First-principles data

DFT-r2SCAN run on rhombohedral Bi6WO12 [R-3, No. 148] finished: average volume per atom = 15.5 Å^3/atom
r2SCAN+rVV10 run on triclinic C3H10ClN3S [P-1, No. 2] finished: electron effective mass mn* (density of states) = 3.7 mₑ, CB effective density of states at 300 K = 1.8e+20 cm^-3, spacing of the two lowest CBs = 0.01 eV, hole effective mass mp* = 12 mₑ, hole DOS effective mass = 14 mₑ, NV (300 K) = 1.3e+21 cm^-3